DFT results

[r2SCAN] cubic scandium trialuminide (Al3Sc) (Pm-3m), L1_2 structure, at 4 GPa hydrostatic pressure, uniaxial tension along [111], other stresses relaxed, stress and strain measured from the pressurized state: length of the most stretched Al–Al bond at 0% tensile strain = 2.850 Å, length of the most stretched Al–Al bond at 1% tensile strain = 2.867 Å, length of the most stretched Al–Al bond at 2.5% tensile strain = 2.894 Å, length of the most stretched Al–Al bond at 5% tensile strain = 2.939 Å, length of the most stretched Al–Al bond at 7.5% tensile strain = 2.985 Å, length of the most stretched Al–Al bond at 10% tensile strain = 3.032 Å